DFT results

Calculations on In on Ga's site next to a vacancy of Ga in wurtzite GaN in P63mc (charge -1, spin 1, about Cs symmetry, nucleus: Ga with 4 N at 1.87 to 1.97 Å, 3.86 Å from the atom with the most spin) with PBEsol on HSE06 geometries (remark: the isotropic part lacks core polarization) yield a ⁶⁹Ga isotropic hyperfine coupling of -10.6 MHz and a b(⁶⁹Ga) (axial hf term, A∥ = a + 2b) of 0.04 MHz.